Calculated properties

HISS run on Nb4AlSiC2 (space group No. 187) finished: electronic density of states near the Fermi level (within about 0.2 eV) = 0.255 states/eV per atom
r²SCAN run on TiPdGe (10-10) surface (space group No. 186), 10.9 Å film finished: electronic density of states near the Fermi level (within about 0.2 eV) = 0.701 states/eV per atom
BEEF-vdW run on MgAg2Cu, (110) film, about 11 Å thick, with Li for the outermost Ag (remark: doubtful) finished: electronic density of states near the Fermi level (within about 0.2 eV) = 0.439 states/eV per atom
vdW-DF2 run on AgIn5, film, in (110) orientation,, about 9 Å thick, with Cd for the outermost In (remark: doubtful) finished: electronic density of states near the Fermi level (within about 0.2 eV) = 0.360 states/eV per atom
r2SCAN+SOC run on WPd5Cu4 (110) surface (space group No. 123), 5.9 Å film (remark: doubtful) finished: electronic density of states near the Fermi level (within about 0.2 eV) = 0.602 states/eV per atom
r²SCAN run on ordered Ta0.1Nb0.9 (101) surface (space group No. 123), 6.4 Å film finished: electronic density of states near the Fermi level (within about 0.2 eV) = 1.171 states/eV per atom
PBEsol run on δ′-Ti2N (101) surface, 11.2 Å film finished: electronic density of states near the Fermi level (within about 0.2 eV) = 0.785 states/eV per atom
PBEsol run on ZnBi2O6 (space group No. 162) finished: electronic density of states near the Fermi level (within about 0.2 eV) = 0.361 states/eV per atom, Hill-averaged shear modulus GH = 36.69 GPa, Hill Young's modulus EH = 99.57 GPa, C11 = 213.7 GPa, C12 = 130.7 GPa, C13 = 75.23 GPa